At the DFT-HSE06 level, K₃TaNb₂O₉ in Pm shows a length of lattice vector a of 4.028 Å, a unit-cell edge length b of 3.960 Å and a cell length c of 12.10 Å.